DFT results

When (cyclopentadienyl)tris(dimethylamido)hafnium adsorbed on a full inhibitor layer of 1-octanethiol (bound by OctSH + OH* → C8H17S* + H2O; 4.2 per nm²) on amorphous HfO2 with 6.7×10¹⁴ OH/cm² (slab cell with a surface area of 1.19 nm²) is calculated with r2SCAN+rVV10 (remark: one patch of a glass that a learned potential made), the shortest distance from the molecule's Hf to an inhibitor's H is 3.22 Å, the height of the precursor's Hf above the undisturbed layer's top heavy atom is 2.1 Å and the net Bader charge of the adsorbed molecule is 0.01 e. When HfCl4 adsorbed on a full inhibitor layer of ethanol (bound by EtOH → C2H5O* + ½ H2; 7.8 per nm²), less one molecule per cell, on bare cubic TaN(100), distorted (1.54 nm² cell) is calculated with r2SCAN+rVV10 (remark: its electronic state is in doubt; the adsorbed precursor has a lower state, perhaps behind a barrier; the ideal slab's distortion is peculiar to this cell), the shortest distance from the molecule's Hf to an inhibitor's H is 3.35 Å, the height of the precursor's Hf above the undisturbed layer's top heavy atom is 3.3 Å and the net Bader charge of the adsorbed molecule is -0.01 e.